DFT results

With DFT (PBEsol), we obtain for Sr5N2Se2 [C2/m] (external pressure of 6 GPa) a calculated min. direct gap of 1.190 eV.

With r2SCAN meta-GGA, we obtain for HfFe5 [F-43m] a calculated bandgap of 0.00 eV.

With TASK, we obtain for Ti2Ag5 [R-3m] an average DOS within approximately ±0.2 eV of the Fermi level of 0.481 states/eV per atom.

Calculations on CrFe3 [R-3m] with WC yield a magnetic moment per atom of 1.36 μB/atom.